{"compound": "amorphous InGaZnO4", "system": "O atom (bonded to 3 In and 1 Ga; 2.92 Å from the defect) at an O vacancy (charge +2; the missing O was bonded to 2 Ga and 1 Zn; nearest metals Ga at 2.3 Å, Zn at 2.6 Å, Ga at 3.0 Å, Ga at 3.4 Å and Zn at 3.4 Å)", "method": "DFT-r2SCAN", "remark": "such values missed their lab check; a learned potential made the glass", "C_Q (e²qQ/h) of ¹⁷O [MHz]": 3.56, "electric-field-gradient (EFG) asymmetry η": 0.22}